Computed values

## (SeS7)2(I2) (C2/m)
r2SCAN+D4 results
D_calc: 2.43 g/cm3
signed distance to the hull of all other phases (positive above): 40 meV atom⁻¹